BiSbNb2Cl16 in C2 by r²SCAN+rVV10 (remark: doubtful: it includes the strain energy of another functional's geometry) => energy of mixing from BiNbCl8 and SbNbCl8 in the P2 structure 0.043 meV/atom